DFT results

With PBEsol, we obtain for tetragonal Ce1 Co2 La1 Si2 in P4mm ((001)-plane biaxial strain: +0.5%) a (001) out-of-plane strain of -0.581 %.